Calculated properties

formula; space group; case; theory; remark; work function [eV]
marcasite chromium diantimonide; -; (010) face, 13.8-Å-thick slab; DFT-PBEsol; not the ground state; 4.59
FeCo4; C2/m; (100) surface, 10.7 Å film; DFT-PBEsol; -; 4.73
InCuAgPd; P3m1; (11-20) face, 6.1-Å-thick slab; DFT-PBE; -; 4.16
Al3Ni2Co; P-3m1; (10-10) face, 10.5-Å-thick slab; DFT-PBEsol; -; 4.48